Relaxed structures from a DFT study of Ti on C's site at the 30° Shockley partial in C (Fd-3m)

They can include metastable forms and reference structures, such as a clean host or a free molecule. Learned potentials proposed many of the starting structures, and made any amorphous part.

The defect in the dipole's cell (C575Ti, charge -1, net moment 1 μB), relaxed in r2SCAN:
576
Lattice="13.4648 -12.3769 0.6472 12.7765 12.3769 -0.4994 0 0 10.0687" pbc="T T T"
C 7.862 4.349 -0.155
C 7.865 5.905 -0.163
C 10.814 3.852 -0.052
C 16.62 4.383 -0.081
C 16.612 5.912 -0.086
C 9.339 6.427 -0.092
C 18.056 6.43 -0.129
C 9.364 7.982 -0.058
C 9.402 1.782 -0.023
C 13.771 1.802 0.005
C 10.847 2.31 -0.017
C 15.207 2.322 -0.021
C 15.179 3.861 -0.048
C 12.268 4.368 -0.041
C 12.261 5.909 -0.045
C 13.716 6.421 -0.043
C 13.729 7.961 -0.023
C 10.846 8.489 -0.014
C 15.178 8.47 -0.036
C 15.206 10.009 0.003
C 8.116 -0.293 0.133
C 9.506 0.237 0.074
C 10.928 10.036 0.057
C 12.373 10.546 0.064
C 8.141 -1.855 0.205
C 18.36 -4.414 0.311
C 6.737 -3.943 0.312
C 6.736 -2.456 0.304
C 5.283 -4.431 0.376
C 19.838 -4.085 0.442
C 3.859 -1.861 0.474
C 3.891 -0.283 0.566
C 2.512 0.25 0.632
C 21.672 -1.655 0.74
C 2.631 1.814 0.747
C 25.901 -0.259 0.783
C 24.486 0.276 0.822
C 4.13 2.314 0.808
C 21.599 -0.175 0.916
C 4.158 3.857 0.865
C 21.676 2.395 0.999
C 21.684 3.914 1.011
C 5.642 4.35 0.982
C 20.238 1.9 1.111
C 8.61 3.838 1.146
C 18.788 4.409 1.106
C 18.783 5.928 1.105
C 7.139 6.41 1.076
C 6.029 -0.438 1.204
C 7.183 1.743 1.157
C 15.945 1.812 1.236
C 8.639 2.293 1.19
C 17.375 2.34 1.189
C 13.003 3.855 1.225
C 17.351 3.876 1.164
C 10.073 4.364 1.187
C 14.45 4.371 1.213
C 10.069 5.911 1.183
C 14.441 5.908 1.209
C 11.534 6.424 1.213
C 15.888 6.421 1.187
C 11.555 7.967 1.24
C 15.895 7.953 1.2
C 14.568 -0.255 1.319
C 18.91 -0.228 1.272
C 11.653 0.253 1.328
C 16.001 0.268 1.287
C 11.591 1.796 1.265
C 13.034 2.314 1.254
C 13.017 8.479 1.252
C 13.066 10.024 1.302
C 14.512 10.537 1.295
C 11.76 -10.534 1.396
C 13.212 -10.024 1.394
C 13.241 -8.483 1.433
C 14.7 -7.976 1.448
C 11.782 -4.375 1.447
C 13.225 -3.859 1.434
C 13.187 -2.317 1.399
C 17.607 -2.303 1.437
C 10.282 -1.816 1.414
C 14.624 -1.8 1.385
C 10.223 -0.272 1.358
C 7.347 0.202 1.352
C 10.352 -7.956 1.473
C 10.352 -6.426 1.48
C 14.707 -6.432 1.463
C 11.797 -5.912 1.459
C 16.168 -5.924 1.491
C 16.16 -4.374 1.476
C 8.883 -3.883 1.494
C 17.624 -3.857 1.511
C 8.858 -2.346 1.463
C 19.059 -1.759 1.451
C 20.235 0.425 1.462
C 19.115 -6.469 1.625
C 7.455 -5.937 1.559
C 7.45 -4.418 1.556
C 6.012 -1.911 1.552
C 20.605 -4.418 1.714
C 4.561 -3.918 1.66
C 4.579 -2.394 1.677
C 22.103 -3.869 1.828
C 4.742 0.212 1.799
C 22.209 -2.304 1.931
C 1.796 -0.27 1.876
C 0.38 0.261 1.915
C 23.685 -1.819 1.988
C 23.77 -0.243 2.074
C 22.394 0.314 2.137
C 4.867 1.763 2.063
C 22.405 1.872 2.213
C 6.386 2.244 2.307
C 6.386 3.817 2.292
C 19.503 3.934 2.35
C 20.959 4.424 2.292
C 18.096 1.846 2.443
C 19.507 2.447 2.355
C 7.864 4.344 2.37
C 16.623 4.381 2.435
C 7.864 5.899 2.359
C 16.614 5.913 2.43
C 9.335 6.428 2.427
C 18.059 6.429 2.388
C 18.126 0.285 2.498
C 9.393 1.781 2.498
C 13.774 1.801 2.52
C 10.843 2.308 2.502
C 15.211 2.321 2.495
C 10.812 3.852 2.466
C 15.182 3.86 2.468
C 12.268 4.368 2.477
C 12.26 5.909 2.474
C 13.716 6.422 2.475
C 9.351 7.984 2.453
C 13.731 7.962 2.495
C 10.833 8.488 2.504
C 15.183 8.473 2.482
C 15.22 10.015 2.519
C 13.919 -10.548 2.64
C 12.449 -1.805 2.645
C 12.398 -0.26 2.593
C 16.729 -0.245 2.562
C 9.466 0.239 2.606
C 13.83 0.258 2.569
C 10.897 10.035 2.572
C 12.355 10.547 2.585
C 11.059 -10.003 2.683
C 15.389 -10.035 2.661
C 11.074 -8.47 2.713
C 15.423 -8.493 2.708
C 12.522 -7.963 2.702
C 12.525 -6.425 2.713
C 13.977 -5.914 2.715
C 9.614 -4.388 2.74
C 13.963 -4.373 2.701
C 11.05 -3.865 2.706
C 15.415 -3.859 2.708
C 11.017 -2.325 2.672
C 15.377 -2.315 2.662
C 8.117 -1.836 2.727
C 16.828 -1.794 2.653
C 8.024 -0.302 2.661
C 16.897 -7.991 2.756
C 8.182 -6.438 2.794
C 16.907 -6.439 2.771
C 9.625 -5.918 2.752
C 18.38 -5.929 2.838
C 18.378 -4.364 2.814
C 6.717 -3.901 2.834
C 6.703 -2.355 2.825
C 19.865 -2.266 2.823
C 5.28 -4.422 2.894
C 19.862 -3.839 2.889
C 3.895 -1.86 2.99
C 21.428 -1.772 3.138
C 3.996 -0.302 3.071
C 2.559 0.246 3.132
C 20.276 0.426 3.162
C 25.886 -0.259 3.312
C 21.597 -0.215 3.337
C 2.644 1.811 3.259
C 4.136 2.309 3.32
C 24.467 0.274 3.35
C 4.163 3.859 3.379
C 20.258 1.899 3.533
C 21.681 2.4 3.497
C 21.686 3.917 3.523
C 5.644 4.356 3.496
C 18.788 4.41 3.632
C 18.783 5.929 3.629
C 7.121 6.444 3.57
C 18.965 -0.208 3.73
C 7.161 1.736 3.685
C 8.632 2.287 3.711
C 17.374 2.341 3.708
C 8.605 3.836 3.665
C 13.003 3.855 3.741
C 17.35 3.878 3.685
C 10.07 4.364 3.705
C 14.449 4.371 3.729
C 10.064 5.915 3.701
C 14.44 5.907 3.725
C 11.531 6.424 3.731
C 15.887 6.421 3.703
C 15.893 7.951 3.718
C 14.566 -0.255 3.84
C 11.655 0.253 3.836
C 15.997 0.266 3.808
C 11.592 1.796 3.779
C 15.944 1.811 3.755
C 13.033 2.315 3.769
C 11.546 7.968 3.756
C 13.012 8.479 3.767
C 13.059 10.024 3.813
C 14.511 10.537 3.807
C 11.755 -10.536 3.918
C 13.21 -10.024 3.915
C 13.223 -3.86 3.949
C 13.185 -2.318 3.911
C 10.282 -1.816 3.925
C 14.623 -1.801 3.896
C 10.23 -0.271 3.864
C 7.27 0.2 3.937
C 13.239 -8.482 3.951
C 10.352 -7.955 3.989
C 14.7 -7.973 3.965
C 10.352 -6.426 3.998
C 14.708 -6.43 3.979
C 11.796 -5.912 3.976
C 16.171 -5.919 4.007
C 11.781 -4.375 3.963
C 16.159 -4.37 3.989
C 8.884 -3.884 4.005
C 17.626 -3.847 4.023
C 8.859 -2.346 3.974
C 17.593 -2.295 3.955
C 19.079 -1.747 3.972
C 19.116 -6.453 4.137
C 7.456 -5.937 4.069
C 7.45 -4.418 4.063
C 20.592 -4.361 4.209
C 4.558 -3.921 4.183
C 4.569 -2.402 4.213
C 5.987 -1.907 4.163
C 22.078 -3.86 4.345
C 22.112 -2.308 4.423
C 1.805 -0.271 4.381
C 4.663 0.219 4.382
C 0.387 0.26 4.42
C 23.618 -1.812 4.479
C 5.973 -0.435 4.527
C 23.701 -0.247 4.596
C 4.845 1.774 4.591
C 22.255 0.299 4.652
C 22.357 1.856 4.725
C 6.378 2.258 4.826
C 6.381 3.826 4.808
C 20.96 4.416 4.808
C 19.537 2.346 4.868
C 19.522 3.892 4.863
C 7.857 4.357 4.881
C 7.853 5.924 4.868
C 16.611 5.914 4.946
C 9.326 6.438 4.942
C 18.056 6.431 4.905
C 18.205 0.299 5.007
C 9.401 1.781 5.011
C 13.769 1.802 5.036
C 18.114 1.834 4.952
C 10.846 2.311 5.017
C 15.205 2.323 5.009
C 10.813 3.853 4.982
C 15.179 3.862 4.984
C 12.268 4.369 4.993
C 16.619 4.386 4.95
C 12.259 5.909 4.99
C 13.715 6.421 4.991
C 9.336 7.995 4.973
C 13.727 7.96 5.011
C 10.821 8.492 5.016
C 15.178 8.47 4.998
C 15.206 10.01 5.036
C 12.388 -0.26 5.108
C 16.753 -0.242 5.064
C 9.506 0.237 5.109
C 13.819 0.258 5.083
C 10.872 10.036 5.071
C 12.346 10.548 5.085
C 13.923 -10.549 5.153
C 11.038 -10.017 5.199
C 15.392 -10.037 5.175
C 11.065 -8.477 5.23
C 15.424 -8.494 5.222
C 12.517 -7.968 5.219
C 12.522 -6.428 5.23
C 13.975 -5.916 5.23
C 13.958 -4.374 5.215
C 11.048 -3.865 5.222
C 15.407 -3.858 5.22
C 11.013 -2.325 5.188
C 15.362 -2.312 5.166
C 8.141 -1.855 5.239
C 12.443 -1.805 5.159
C 16.806 -1.789 5.158
C 8.116 -0.293 5.167
C 16.897 -7.991 5.27
C 8.179 -6.437 5.311
C 16.905 -6.438 5.286
C 9.623 -5.919 5.269
C 9.611 -4.387 5.257
C 18.365 -4.36 5.328
C 6.737 -3.943 5.347
C 6.737 -2.456 5.338
C 18.375 -5.925 5.353
C 5.283 -4.431 5.41
C 19.841 -3.822 5.403
C 19.826 -2.245 5.356
C 3.86 -1.861 5.508
C 3.891 -0.282 5.6
C 21.369 -1.762 5.689
C 2.512 0.251 5.665
C 25.889 -0.261 5.812
C 2.632 1.815 5.781
C 4.13 2.316 5.841
C 21.507 -0.218 5.929
C 24.468 0.27 5.851
C 4.158 3.862 5.899
C 21.667 2.389 6.03
C 21.68 3.911 6.044
C 5.641 4.358 6.012
C 20.228 1.9 6.146
C 18.787 4.411 6.139
C 18.783 5.93 6.139
C 7.112 6.453 6.087
C 6.029 -0.438 6.238
C 7.183 1.744 6.19
C 8.639 2.293 6.222
C 17.366 2.355 6.213
C 8.608 3.84 6.176
C 17.347 3.884 6.192
C 10.071 4.367 6.219
C 14.449 4.371 6.246
C 10.063 5.918 6.215
C 14.44 5.908 6.242
C 11.53 6.427 6.245
C 15.888 6.422 6.22
C 15.895 7.953 6.233
C 14.558 -0.253 6.345
C 18.867 -0.195 6.309
C 15.986 0.274 6.312
C 11.59 1.796 6.298
C 15.938 1.817 6.264
C 13.033 2.315 6.287
C 13.002 3.855 6.258
C 11.546 7.971 6.269
C 13.011 8.481 6.281
C 13.056 10.025 6.324
C 14.508 10.537 6.321
C 11.753 -10.539 6.428
C 13.209 -10.027 6.427
C 13.178 -2.317 6.423
C 17.525 -2.298 6.445
C 10.282 -1.816 6.448
C 14.607 -1.799 6.404
C 10.223 -0.272 6.391
C 7.348 0.202 6.386
C 11.652 0.253 6.361
C 13.238 -8.485 6.466
C 10.348 -7.959 6.507
C 14.698 -7.976 6.481
C 10.35 -6.428 6.514
C 14.704 -6.433 6.495
C 11.795 -5.914 6.492
C 16.163 -5.924 6.523
C 11.78 -4.376 6.48
C 16.143 -4.376 6.502
C 8.884 -3.883 6.529
C 13.221 -3.86 6.465
C 17.592 -3.854 6.531
C 8.858 -2.346 6.497
C 18.974 -1.758 6.46
C 20.209 0.422 6.503
C 7.455 -5.937 6.593
C 7.45 -4.418 6.59
C 6.013 -1.911 6.587
C 19.108 -6.452 6.654
C 20.573 -4.344 6.732
C 4.561 -3.918 6.694
C 4.579 -2.394 6.71
C 4.742 0.212 6.832
C 22.067 -3.848 6.878
C 1.793 -0.271 6.905
C 0.376 0.26 6.944
C 22.118 -2.302 6.973
C 23.636 -1.814 6.984
C 23.75 -0.248 7.094
C 4.866 1.764 7.096
C 22.367 0.293 7.156
C 22.393 1.861 7.235
C 6.385 2.246 7.339
C 6.384 3.82 7.321
C 20.957 4.424 7.325
C 19.499 2.449 7.388
C 19.501 3.935 7.384
C 7.86 4.349 7.391
C 7.859 5.907 7.375
C 18.058 6.43 7.422
C 18.081 0.34 7.508
C 9.393 1.781 7.531
C 18.076 1.871 7.461
C 10.843 2.309 7.535
C 15.208 2.323 7.528
C 10.812 3.852 7.499
C 15.18 3.861 7.502
C 12.267 4.368 7.51
C 16.621 4.383 7.469
C 12.26 5.91 7.506
C 16.613 5.914 7.464
C 9.331 6.434 7.458
C 13.716 6.422 7.507
C 9.345 7.993 7.49
C 13.73 7.963 7.526
C 10.833 8.493 7.532
C 15.183 8.473 7.513
C 15.218 10.015 7.55
C 12.396 -0.259 7.626
C 16.692 -0.227 7.585
C 9.466 0.239 7.639
C 13.826 0.26 7.602
C 13.772 1.803 7.554
C 10.903 10.038 7.586
C 12.358 10.547 7.598
C 13.917 -10.55 7.671
C 11.052 -10.01 7.712
C 15.387 -10.037 7.693
C 11.07 -8.474 7.746
C 15.42 -8.496 7.741
C 12.519 -7.966 7.735
C 12.522 -6.428 7.747
C 13.973 -5.917 7.748
C 13.956 -4.376 7.734
C 11.05 -3.865 7.74
C 15.4 -3.859 7.738
C 11.017 -2.325 7.706
C 15.333 -2.312 7.677
C 19.54 -2.286 7.749
C 12.447 -1.804 7.678
C 16.744 -1.788 7.664
C 8.024 -0.301 7.695
C 16.891 -7.995 7.788
C 8.182 -6.438 7.828
C 16.895 -6.447 7.803
C 9.625 -5.919 7.786
C 9.614 -4.388 7.775
C 18.331 -4.385 7.844
C 8.118 -1.836 7.762
C 18.358 -5.939 7.87
C 5.28 -4.422 7.928
C 6.718 -3.901 7.868
C 19.758 -3.816 7.893
C 6.703 -2.355 7.86
C 3.894 -1.86 8.022
C 3.995 -0.302 8.104
C 2.558 0.245 8.164
C 20.26 0.411 8.189
C 21.617 -1.702 8.3
C 25.887 -0.259 8.336
C 2.642 1.808 8.292
C 21.62 -0.202 8.398
C 24.47 0.275 8.377
C 4.134 2.306 8.353
C 4.159 3.854 8.412
C 21.677 2.395 8.528
C 5.641 4.35 8.527
C 20.25 1.891 8.566
C 21.684 3.914 8.555
C 7.128 6.418 8.586
C 18.874 -0.161 8.703
C 7.161 1.736 8.718
C 8.632 2.288 8.742
C 17.368 2.347 8.743
C 8.605 3.837 8.695
C 17.348 3.88 8.721
C 10.071 4.363 8.736
C 18.787 4.41 8.668
C 10.066 5.912 8.732
C 18.783 5.929 8.664
C 15.887 6.421 8.738
C 18.77 -1.625 8.78
C 15.985 0.272 8.845
C 11.592 1.796 8.814
C 15.939 1.815 8.792
C 13.034 2.315 8.804
C 13.003 3.855 8.775
C 14.449 4.371 8.764
C 14.44 5.907 8.759
C 11.533 6.424 8.762
C 11.553 7.969 8.787
C 15.893 7.951 8.752
C 13.016 8.48 8.798
C 13.063 10.024 8.842
C 14.512 10.537 8.837
C 11.754 -10.536 8.947
C 13.209 -10.025 8.946
C 13.182 -2.317 8.95
C 14.615 -1.798 8.934
C 10.23 -0.27 8.899
C 14.559 -0.253 8.877
C 11.656 0.253 8.871
C 13.238 -8.484 8.984
C 10.351 -7.957 9.023
C 14.697 -7.976 8.999
C 10.351 -6.427 9.032
C 14.703 -6.433 9.014
C 11.796 -5.913 9.011
C 16.162 -5.926 9.042
C 11.781 -4.376 8.999
C 16.147 -4.375 9.028
C 8.884 -3.884 9.04
C 13.223 -3.86 8.986
C 8.86 -2.346 9.009
C 17.469 -2.274 8.959
C 10.284 -1.816 8.96
C 7.27 0.2 8.971
C 7.456 -5.938 9.103
C 7.45 -4.419 9.097
C 17.598 -3.85 9.057
C 19.105 -6.466 9.166
C 4.557 -3.921 9.217
C 4.568 -2.402 9.247
C 5.986 -1.907 9.197
C 20.592 -4.424 9.266
C 22.118 -3.858 9.402
C 1.806 -0.272 9.413
C 4.662 0.218 9.416
C 22.294 -2.261 9.498
C 23.724 -1.808 9.529
C 0.388 0.26 9.452
C 5.972 -0.435 9.561
C 23.738 -0.234 9.631
C 4.844 1.773 9.625
C 22.293 0.333 9.692
Ti 20.149 -2.343 9.839
C 22.37 1.872 9.759
C 6.381 3.823 9.842
C 20.961 4.414 9.842
C 6.379 2.257 9.86
C 19.537 2.342 9.904
C 19.522 3.889 9.897
C 18.197 0.301 10.038
C 18.112 1.831 9.992
C 12.39 -0.26 10.146
C 16.75 -0.241 10.107
C 13.822 0.258 10.123
C 13.922 -10.55 10.186
C 11.045 -10.009 10.233
C 15.389 -10.04 10.209
C 11.015 -2.325 10.225
C 15.363 -2.31 10.22
C 12.447 -1.804 10.199
C 16.797 -1.785 10.21
C 11.069 -8.473 10.264
C 15.421 -8.5 10.257
C 12.519 -7.965 10.253
C 16.89 -8.002 10.305
C 16.894 -6.459 10.32
C 8.18 -6.438 10.345
C 12.524 -6.427 10.265
C 9.624 -5.919 10.303
C 13.975 -5.915 10.267
C 9.611 -4.387 10.292
C 13.961 -4.373 10.255
C 11.049 -3.865 10.258
C 15.41 -3.857 10.264
C 18.351 -5.959 10.387
